First-principles data

When the recoil ejection of Cl from the surface of Si(100)-(2×1) surface with one OH and one H per dimer (all OH on one side of the dimer row) after substitution of Cl for OH at 1.7 sites/nm² (kick along the outward normal to the Cl atom, which has 1 Cl-Si bond to the surface and lies 0.10 Å below the highest atom, 1.18 nm² cell at 0 K) is calculated with r2SCAN molecular dynamics (remark: not checked against measurements), the estimated outward kinetic energy of the ejected Cl atom after a recoil of 5.115 eV is 0.28 eV and the estimated outward kinetic energy of the ejected Cl atom after a recoil of 6.158 eV is 1.41 eV.